- trigonal ordered Cs₀.₅Li₁.₅S (space group P3̄m1), P at the S position, sublattice concentration 1/12: PBEsol net spin magnetization integrated over the cell 1.001 Bohr magnetons, highest spin magnetic moment among all atomic sites 0.318 Bohr magnetons